First-principles data

## tetragonal NaCu₂AmF₈ (space group I422, No. 97)
r²SCAN+U results
electric field gradient V_zz at Na: 0.173 ×10²¹ V/m²
Na quadrupolar asymmetry parameter η_Q: 0.00
size of the Na NMR quadrupolar coupling C_Q: 0.436 MHz
highest nuclear quadrupole resonance frequency of sodium: 0.218 MHz
electric field gradient V_zz at Cu: -16.1 ×10²¹ V/m²
Cu quadrupolar asymmetry parameter η_Q: 0.06

## trigonal MgZn₂F₆ (space group P-31m, No. 162)
HSE06 hybrid DFT results
calculated lowest direct bandgap: 7.46 eV
calculated energy gap including spin-orbit interaction: 7.07 eV

## monoclinic ordered SnSe₀.₅S₁.₅ (space group Pm, No. 6)
r²SCAN+rVV10 results
pressure coefficient of the band gap dE_g/dP: -21.4 meV/GPa
calculated band gap volume deformation potential: 0.53 eV
calculated dE_g^dir/d ln V: 0.25 eV
bulk modulus of elasticity: 24.6 GPa

## orthorhombic Ba₃VS₅ (space group Pnma, No. 62)
HSE06 hybrid DFT results
size of the largest magnetic moment inside any vanadium atomic sphere: 0.87 μB

## hexagonal NdCuAl (space group P-62m, No. 189)
r2SCAN meta-GGA results
average Bader volume of Nd: 20.8 Å³
average Bader volume of Cu: 22.3 Å³
average Bader volume of Al: 18.2 Å³

## hexagonal Ta₂MoB₆ (space group P6/mmm, No. 191)
r2SCAN meta-GGA results
imaginary part of the dielectric constant due to interband transitions at 0.5 eV: 191
imaginary part of the dielectric constant due to interband transitions at 0.75 eV: 117
imaginary part of the dielectric constant due to interband transitions at 1 eV: 49
imaginary part of the dielectric constant due to interband transitions at 1.25 eV: 29
imaginary part of the dielectric constant due to interband transitions at 1.5 eV: 21
imaginary part of the dielectric constant due to interband transitions at 2 eV: 20

## hexagonal ScZrCd₆ (space group P-6m2, No. 187)
r2SCAN meta-GGA results
average Bader volume of Sc: 12.9 Å³
average Bader volume of Zr: 17.4 Å³
average Bader volume of Cd: 22.9 Å³

## YbAgO2 (space group R-3m)
r2SCAN meta-GGA results
magnitude of the Yb spin magnetic moment with spin-orbit coupling: 0.83 μB

## hexagonal SrMg₃Ag₂ (space group P6/mmm, No. 191)
r2SCAN meta-GGA results
silver 4d occupation number per atom: 9.9
silver 4d band centre (filled states only, Fermi level at zero): -5.22 eV

## triclinic C₈H₁₂Cl₂N₂O₂ (space group P-1, No. 2)
r²SCAN+rVV10 shifted to the HSE06 gap results
direct absorption edge (α = 1 μm⁻¹): 5.12 eV
calculated optical absorption onset relative to E_g: 0.01 eV
direct absorption edge (α = 10 μm⁻¹): 5.13 eV
coefficient of direct absorption for 589 nm light: 0.00 per μm
theoretical maximum power conversion efficiency of a 0.5 μm thick solar cell from direct absorption: 0.0 %

## tetragonal Sc₃Pd₁₂Sn (space group P4/mmm, No. 123)
r2SCAN meta-GGA results
average Bader charge of Sc: 1.67 e
average Bader charge of Pd: -0.49 e
average Bader charge of Sn: 0.88 e

## triclinic Au₅In₂Ge (space group P1, No. 1)
r2SCAN meta-GGA results
width of the photon-energy range with hyperbolic dispersion: 0.00 eV
mean imaginary dielectric constant ε₂ due to interband transitions at wavelengths of 800 to 2500 nm: 78

## hexagonal LaRuZn (space group P-62m, No. 189)
r2SCAN meta-GGA results
imaginary part of the dielectric constant due to interband transitions at 3 eV: 15
imaginary part of the dielectric constant due to interband transitions at 5 eV: 7.0

## trigonal Ba₃ScTi₂O₉ (space group P-3m1, No. 164)
r2SCAN meta-GGA results
remark: metallic, and in good metals electrons carry most of the heat
B/G: 1.70
v_l: 6.83 km/s
transverse sound velocity: 3.92 km/s
mean sound velocity v_m: 4.35 km/s
θ_D: 546 K
minimum lattice thermal conductivity κ_min: 1.4 W m⁻¹ K⁻¹

## RbPrSe2 (space group R-3m)
r²SCAN+rVV10 results
elastic tensor component C11: 74.0 GPa
elastic tensor component C12: 20.6 GPa
elastic tensor component C13: 23.2 GPa
elastic tensor component C33: 60.3 GPa
elastic tensor component C44: 24.9 GPa
elastic tensor component C14: 10.0 GPa

## monoclinic Ti₃Nb₂Co₂ (space group C2/m, No. 12)
r2SCAN meta-GGA results
average Bader volume of Ti: 11.6 Å³
average Bader volume of Nb: 18.8 Å³
average Bader volume of Co: 17.6 Å³